NaInSn2Br6 [P1] by r2SCAN+rVV10 -> calculated least direct gap 2.80 eV, calculated band gap with spin-orbit coupling 2.64 eV
Ba4PdZn [C2/c] by r2SCAN -> volume 45 Å³ per atom
Y2CoAl3 [P63/mmc] by r2SCAN -> energy of formation -0.5 eV per atom
ScNi6In6 [Immm] by r2SCAN -> log moment slope with log volume 3.07, hydrostatic bulk modulus 123 GPa
Sr2BiNiO6 [I4/m] by HSE06 -> sizes of the largest moments within atomic spheres (Ni) 0.97 μB
Hf6NS [R-3] by r2SCAN -> absorption of a small sphere in water (400 to 700 nm) 14 μm²/μm³, absorption of a small sphere in water (700 to 1350 nm) 4.5 μm²/μm³
Y4Ni3Rh [Pmm2] by r2SCAN -> bulk modulus 85 GPa
BaLaInS4 [P21/m] by r2SCAN+rVV10 shifted to the HSE06 gap -> calculated onset above band gap 1.04 eV, onset of direct absorption at 10 per μm 3.83 eV, direct absorption at 589 nm 0.00 per μm, efficiency of an ideal solar cell 0.5 μm thick by direct absorption 1.5 %